| Formula | Symmetry | Functional | Remark | Result |
|---|---|---|---|---|
| L12 TaCo3 | - | DFT (r2SCAN) | - | electrons per atom (filled shells, Ta 5d) 4.1; band centre from the Fermi level (filled shells, Ta 5d) -3.36 eV; electrons per atom (filled shells, Co 3d) 7.9; band centre from the Fermi level (filled shells, Co 3d) -2.01 eV |
| Ca2Pd2Zn15 | R-3m | DFT (r2SCAN) | metallic, and in good metals electrons carry most of the heat | bulk over shear modulus 1.97; longitudinal sound speed 4.53 km/s; transverse sound speed 2.49 km/s; mean sound speed 2.78 km/s; Debye temperature 330 K; minimum lattice thermal conductivity 0.84 W/(m K) |
| K2CdP2O7 | C2/c | DFT (r2SCAN) | - | bulk modulus 60 GPa |
| TiInBi | Ima2 | DFT (r2SCAN) | - | quadrupole coupling size (In) 542 MHz; highest NQR line (In) 89.5 MHz; field gradient Vzz (Bi) -44.5 ×10²¹ V/m²; field gradient's asymmetry (Bi) 0.18; quadrupole coupling size (Bi) 454 MHz; highest NQR line (Bi) 75.4 MHz |
| ScPd6Sb2 | C2/m | DFT (r2SCAN) | - | quadrupole coupling size (Sb) 75.6 MHz; highest NQR line (Sb) 20.0 MHz |
| YAuBi2 | I4/mmm | r2SCAN+rVV10 | - | electrons per atom (filled shells, Y 4d) 2.1; band centre from the Fermi level (filled shells, Y 4d) -2.70 eV; electrons per atom (filled shells, Au 5d) 9.7; band centre from the Fermi level (filled shells, Au 5d) -4.86 eV; electrons per atom (filled shells, Bi 6s) 1.8; band centre from the Fermi level (filled shells, Bi 6s) -11.11 eV |
| CuGa2(SeO3)4 | P2_1/c | r2SCAN+U+rVV10 | - | volume 13.5 Å³ per atom |
| CaScIO6 | P-31c | DFT (r2SCAN) | - | electron density of states mass 0.91 m_e; effective density of conduction states at 300 K 2.2e+19 per cm³; distance to the next conduction band 0.13 eV; hole mass 6.9 m_e; hole density of states mass 12 m_e; effective density of valence states at 300 K 1.1e+21 per cm³ |
| RaZnPH | P3m1 | DFT (r2SCAN) | - | field gradient Vzz (Ra) 2.82 ×10²¹ V/m²; field gradient's asymmetry (Ra) 0.00; field gradient Vzz (Zn) -0.63 ×10²¹ V/m²; field gradient's asymmetry (Zn) 0.00; quadrupole coupling size (Zn) 1.84 MHz; highest NQR line (Zn) 0.553 MHz |
| Zr3MnAl3Si2 | P-62m | DFT (r2SCAN) | metallic, and in good metals electrons carry most of the heat | bulk over shear modulus 1.63; longitudinal sound speed 6.72 km/s; transverse sound speed 3.90 km/s; mean sound speed 4.33 km/s; Debye temperature 503 K; minimum lattice thermal conductivity 1.2 W/(m K) |
| Y2ZnMnO6 | P2_1/c | r2SCAN+U shifted to the HSE06 gap | - | onset of direct absorption at 1 per μm 3.84 eV; calculated onset above band gap 0.28 eV; onset of direct absorption at 10 per μm 4.00 eV; direct absorption at 589 nm 0.00 per μm; efficiency of an ideal solar cell 0.5 μm thick by direct absorption 0.2 % |
| Ba2Cu2Te2S | C2/m | r2SCAN+rVV10 shifted to the HSE06 gap | - | calculated onset above band gap 0.18 eV; onset of direct absorption at 10 per μm 2.87 eV; direct absorption at 589 nm 3.8 per μm; efficiency of an ideal solar cell 0.5 μm thick by direct absorption 23.5 % |